Compound & Space group & System & Method & Remark & Result \\
\hline
MgZrPdCu & F-43m & (110) surface, 11.3 Å film & mBEEF & doubtful & density of states within about 0.2 eV of the Fermi energy 0.712 states/eV per atom \\
V$_2$TiHfSe$_8$ & C2/m & 2D sheet, 1L & rVV10 & - & density of states within about 0.2 eV of the Fermi energy 0.456 states/eV per atom; spin polarization near the Fermi level 74.66 %; largest single-site spin moment (m$_{max}$) 1.199 Bohr magnetons \\
Pd4Au3 & Immm & - & r2SCAN+D3(BJ)-ATM & - & density of states within about 0.2 eV of the Fermi energy 1.041 states/eV per atom \\
Ir$_2$SrSi$_2$(100) surface & I4/mmm & film 16.4 angstroms in thickness & DFT (r2SCAN) & - & density of states within about 0.2 eV of the Fermi energy 0.437 states/eV per atom \\
PuRh3 & Pm-3m & (111) surface, 9.1 Å film & DFT-PBEsol & - & density of states within about 0.2 eV of the Fermi energy 4.197 states/eV per atom \\
CoMo$_2$B$_2$(100) surface & Immm & film 9.4 angstroms in thickness & r2SCAN+rVV10 & - & density of states within about 0.2 eV of the Fermi energy 0.548 states/eV per atom \\
V2WFe & Fm-3m & - & SG4 & - & density of states within about 0.2 eV of the Fermi energy 0.605 states/eV per atom; Fermi velocity averaged over the Fermi surface 2.520 10⁵ m/s; Hill shear modulus 120.1 GPa; modulus of elasticity (Hill average) 311.4 GPa; C$_{11}$ 466.2 GPa; C$_{12}$ 149.1 GPa \\
PdAu3 & P63/mmc & - & DFT-PBEsol & - & density of states within about 0.2 eV of the Fermi energy 0.316 states/eV per atom \\
BaMg2Au & R3m & (11-20) surface, 4.8 Å film & AM05 & - & density of states within about 0.2 eV of the Fermi energy 0.580 states/eV per atom \\
HfPt7 & I4/mmm & (100) surface, 5.9 Å film & hybrid DFT (HSE06) & - & density of states within about 0.2 eV of the Fermi energy 0.651 states/eV per atom \\
VHfGe(001) surface & P4/nmm & film 14.4 angstroms in thickness & DFT (r2SCAN) & - & density of states within about 0.2 eV of the Fermi energy 0.945 states/eV per atom \\
FeRhCu2 & I-4m2 & (100) surface, 5.5 Å film & DFT-PBEsol & - & density of states within about 0.2 eV of the Fermi energy 0.844 states/eV per atom; spin polarization near the Fermi level -54.74 %; largest single-site spin moment (m$_{max}$) 3.159 Bohr magnetons \\
Heusler InAu$_2$Gd(110) surface & - & film 7.3 angstroms in thickness & DFT-PBEsol & - & density of states within about 0.2 eV of the Fermi energy 0.783 states/eV per atom; spin polarization near the Fermi level -27.18 %; largest single-site spin moment (m$_{max}$) 6.960 Bohr magnetons \\
Pd$_2$La$_2$Mg$_3$(100) surface & C2/m & film 9.6 angstroms in thickness & r2SCAN+SOC & - & density of states within about 0.2 eV of the Fermi energy 0.683 states/eV per atom \\
Mn$_2$BaGe$_2$(101) surface & I4/mmm & film 7.7 angstroms in thickness & DFT (r2SCAN) & - & density of states within about 0.2 eV of the Fermi energy 0.392 states/eV per atom; spin polarization near the Fermi level 32.93 %; largest single-site spin moment (m$_{max}$) 3.265 Bohr magnetons \\
L21 AlCu$_2$Sc(110) surface & - & film 8.7 angstroms in thickness & rVV10 & - & density of states within about 0.2 eV of the Fermi energy 0.577 states/eV per atom \\
Ni$_4$MnGe(100) surface & C2/m & film 3.7 angstroms in thickness & hybrid DFT (HSE06) & doubtful & density of states within about 0.2 eV of the Fermi energy 0.269 states/eV per atom \\
SnNiRhLaAs(100) surface & P4/nmm & film 6.4 angstroms in thickness & r2SCAN+rVV10 & - & density of states within about 0.2 eV of the Fermi energy 0.860 states/eV per atom \\
Rh$_4$Ir & - & slab cut parallel to the (110) plane, approximately 8 Å thick, {210} in cubic notation & DFT (r2SCAN) & - & density of states within about 0.2 eV of the Fermi energy 1.379 states/eV per atom \\
CuSrO$_2$ & - & slab cut parallel to the (100) plane, about 9 Å thick, with zinc in place of the outermost copper & DFT-PBEsol & - & density of states within about 0.2 eV of the Fermi energy 0.315 states/eV per atom; largest single-site spin moment (m$_{max}$) 0.043 Bohr magnetons \\
SnCuPd$_4$(010) surface & C2/m & film 12.9 angstroms in thickness & AM05 & doubtful & density of states within about 0.2 eV of the Fermi energy 0.419 states/eV per atom \\
AlNbZrC(11-20) surface & P-6m2 & film 4.8 angstroms in thickness & hybrid DFT (HSE06) & - & density of states within about 0.2 eV of the Fermi energy 0.398 states/eV per atom \\
HfCuGe2 & P4/nmm & (100) surface, 3.8 Å film & HISS+SOC & - & density of states within about 0.2 eV of the Fermi energy 0.294 states/eV per atom \\
Ni$_5$Ir & P-62m & - & DFT (r2SCAN) & - & density of states within about 0.2 eV of the Fermi energy 1.217 states/eV per atom; spin polarization near the Fermi level -73.54 %; largest single-site spin moment (m$_{max}$) 0.873 Bohr magnetons \\